First-principles data

Within RPBE//rev-vdW-DF2, Al/Sc-terminated Al3Sc(111) with adsorbed AlH3Br (remark: the same calculation in rev-vdW-DF2 missed its lab check; some starts fell apart, so it may be short-lived) is found to have an E_form (ref. Al(s), HBr(g), H2(g)) of -1.23 eV. Within rev-vdW-DF2, cyclo[CH2CH2CHCHCH] adsorbed on Si/Ti-terminated C54-TiSi2(131) (axes a < b < c) (remark: this method missed its lab check) is found to have a formation energy with CH4(g) and H2(g) as reference states of 4.05 eV. Within RPBE//rev-vdW-DF2, CHCHCC* on Ru(10-15) (remark: the same calculation in rev-vdW-DF2 missed its lab check) is found to have a formation energy with CH4(g) and H2(g) as reference states of 4.96 eV. Within optB88-vdW//rev-vdW-DF2, O adatom on the Si-terminated (111) surface of NiSi2 (remark: the same calculation in rev-vdW-DF2 missed its lab check) is found to have a formation energy with H2O(g) and H2(g) as reference states of -0.22 eV. interstitial O in amorphous In-Zn oxide (In:Zn = 2:1) (at a site where it rests at charge 0 as a peroxide ion, with O bonded to Zn at 1.96 Å, In at 2.20 Å, In at 2.56 Å, and O bonded to Zn at 2.03 Å, In at 2.23 Å, Fermi level at the conduction band minimum, against ½O2) was studied in r2SCAN (remark: a learned potential made the glass; not checked against measurements, and a related check on crystals missed; a single hole may be bound too weakly; one site in one model), where its defect formation energy, q = -1 equals 0.25 eV. Within RPBE//rev-vdW-DF2, adsorbed SiCH2CHCH2 on the Ni-terminated (100) surface of δ-Ni2Si (axis convention b < a < c) (remark: the same calculation in rev-vdW-DF2 missed its lab check) is found to have an E_f [CH4(g)/SiH4(g)/H2(g) reference] of 2.34 eV. Within HISS, interstitial oxygen in amorphous indium gallium zinc oxide (In:Ga:Zn = 10:1:1) (where, in charge state 0, a peroxide bond joins an O lying 2.10 Å from Zn and 2.28 Å from In to an O lying 2.18, 2.19 and 2.37 Å from three In atoms, EF at the conduction band bottom, referenced to half the energy of O2) (remark: a learned potential made the glass; not checked against measurements, and a related check on crystals missed; one site in one model) is found to have a defect formation energy, q = 0 of 0.99 eV. N on O's site in amorphous In-Ga-Zn oxide (In:Ga:Zn = 3:1:2) (at an O site originally bonded to Ga at 1.80 Å, In at 2.07 Å, In at 2.24 Å, Fermi level at the conduction band minimum, against ½N2 and ½O2) was studied in HSE06 (remark: a learned potential made the glass; not checked against measurements, and a related check on crystals missed; one site in one model), where its defect formation energy, q = +1 equals 4.73 eV and its defect formation energy, q = -1 equals 4.11 eV. acac adsorbed on Si-terminated MnP-type RhSi(011) (axes b < a < c) (acac: acetylacetonate) was studied in RPBE//rev-vdW-DF2 (remark: the same calculation in rev-vdW-DF2 missed its lab check), where its E_f [CH4(g)/H2O(g)/H2(g) reference] equals 6.05 eV. Cu(cyclo[CH2CH2CHCHCH2CHCHCH]) adsorbed on Al-terminated θ-CuAl2(001) was studied in r2SCAN+rVV10//rev-vdW-DF2 (remark: the same calculation in rev-vdW-DF2 missed its lab check), where its E_form (ref. Cu(s), CH4(g), H2(g)) equals 8.30 eV. NiF adsorbed on the NiSi (010) facet terminated by nickel and silicon (b axis shortest, c axis longest) was studied in optB88-vdW//rev-vdW-DF2 (remark: the same calculation in rev-vdW-DF2 missed its lab check), where its E_form (ref. Ni(s), HF(g), H2(g)) equals -0.76 eV. F on O's site in amorphous In-Ga oxide (In:Ga = 1:5) (at an O site originally bonded to Ga at 1.84 Å, Ga at 1.87 Å, In at 2.09 Å, Fermi level at the conduction band minimum, against ½F2 and ½O2) was studied in DD-PBE0 (remark: a learned potential made the glass; not checked against measurements; one site in one model), where its defect formation energy, q = -1 equals -0.19 eV. A Rh vacancy in Rh (metallic rhodium) (space group Fm-3m) (larger 256-site supercell) was studied in r2SCAN (remark: this method missed its lab check on diffusion in compounds, but not in pure metals), where its E_form equals 1.78 eV. Within optB88-vdW//rev-vdW-DF2, the C(C)CCHCHCH ring adsorbed on Ir(211) (remark: the same calculation in rev-vdW-DF2 missed its lab check) is found to have a formation energy with CH4(g) and H2(g) as reference states of 5.90 eV. Within rev-vdW-DF2, atomic Si adsorbed on Si-terminated tetragonal MoSi2(112) precovered with 14.5 O per nm² (1.24 nm² of surface per periodic cell) (remark: this method missed its lab check on clean surfaces; the surface itself rearranges; the layer rearranges into a higher form than its reference, and a lower one may exist; the layer has a lower arrangement that the search missed; may include a further rebuilding of the surface) is found to have a formation energy with SiH4(g) and H2(g) as reference states of 1.84 eV and a ΔE_ads relative to the clean surface (positive = weaker adsorption) of 2.02 eV. hydrogen–vacancy complex (one H in V_O) in low-density amorphous InGaZnO4 with ρ = 4.75 g/cm³ (site-averaged, EF at the CBM, relative to ½O2 and ½H2) was studied in HISS (remark: a learned potential made the glass; not checked against measurements), where its defect formation energy, q = +1 equals 3.86 eV. Within optB88-vdW//rev-vdW-DF2, CH3C(O)CHCCH* on Mo(321) (remark: the same calculation in rev-vdW-DF2 missed its lab check) is found to have an E_f [CH4(g)/H2O(g)/H2(g) reference] of 2.49 eV. self-trapped holes (a peroxide at charge +2) in amorphous In-Ga oxide (In:Ga = 3:1) (on atoms within a few Å of an O site at the top of the valence band, originally bonded to In at 2.03 Å, In at 2.05 Å, In at 2.21 Å, Fermi level at the conduction band minimum, against the perfect film) was studied in DD-PBE0 (remark: a learned potential made the glass; not checked against measurements, and a related check on crystals missed; one site in one model), where its defect formation energy, q = +2 equals 3.01 eV. MoO2(NH) bound to the (001) face of β-Mo2N terminated by both molybdenum and nitrogen was studied in rev-vdW-DF2 (remark: this method missed its lab check), where its reaction energy to form it from solid molybdenum and gaseous NH3, H2O and H2 equals -2.48 eV. Within optB88-vdW//rev-vdW-DF2, BN(CH3)2* on W(110) (remark: the same calculation in rev-vdW-DF2 missed its lab check) is found to have an energy of formation from BH3(g), NH3(g), CH4(g) and H2(g) of -1.06 eV. Within HSE06, H interstitial near the amorphous HfO2/amorphous InGaZn4O7 interface (depth 1.8 Å in a-HfO2 from interface 1, 1 O bonds at charge +1, 1 Ga + 1 Zn bonds at charge -1, Fermi level at the a-InGaZn4O7 valence-band maximum, referenced to H2 molecules) (remark: one site in one model; its depth differs with its charge; not checked against measurements) is found to have a formation energy (q = -1) of 3.66 eV. Within RPBE//rev-vdW-DF2, cyclo-CH(SiCl2)CHCHCHCH/CoSi(100) (Co/Si termination) (remark: the same calculation in rev-vdW-DF2 missed its lab check) is found to have an energy of formation from HCl(g), SiH4(g), CH4(g) and H2(g) of 4.50 eV. Ta(CH3)2NCl2 adsorbed on N-terminated ε-TaN(10-11) was studied in RPBE//rev-vdW-DF2 (remark: the same calculation in rev-vdW-DF2 missed its lab check; some starts fell apart, so it may be short-lived), where its formation energy relative to Ta(s), CH4(g), HCl(g), NH3(g) and H2(g) equals -2.48 eV. N on O's site in amorphous In-Zn oxide (In:Zn = 5:1) (at an O site originally bonded to Zn at 1.90 Å, In at 2.09 Å, In at 2.22 Å, Fermi level at the conduction band minimum, against ½N2 and ½O2) was studied in HSE06 (relaxed in HSE06) (remark: a learned potential made the glass; not checked against measurements, and a related check on crystals missed; one site in one model), where its defect formation energy, q = +1 equals 4.35 eV, its defect formation energy, q = 0 equals 4.49 eV and its defect formation energy, q = -1 equals 4.81 eV.